First-principles data

amorphous InGaZnO4 with 6.9 OH per nm², band of the O-H stretch of OH bonded to Ga and In (one mode per cell) at the reacting site after the step O-HfCl3* + H2O → O-HfCl2(OH)* + HCl (earlier: HfCl4 binds at O-H and loses Cl as HCl), 1.2 nm² cell
functional: rev-vdW-DF2
remark: not checked against measurements; one small patch, and a learned potential made the glass; other bonds also changed, which the equation doesn't show; the product may have lower forms
infrared intensity (per cell, field normal to the surface): 17 km/mol

HfZrO4 (Pc, #7), complex formed by nitrogen at the oxygen position and carbon at the oxygen position, polar orthorhombic phase with Hf and Zr ordered in alternate (001) planes, defect charge 0, S = 1/2, on the O site having 2 Hf + 2 Zr neighbours at a mean 2.19 Å and the O site having 2 Hf + 2 Zr neighbours at a mean 2.19 Å, roughly C1 symmetry
functional: HSE06
net spin on all the C atoms: 0.54 electrons
net spin on all the Hf atoms: 0.16 electrons
net spin on all the N atoms: 0.16 electrons
net spin on all the O atoms: 0.14 electrons
net spin on all the Zr atoms: 0.01 electrons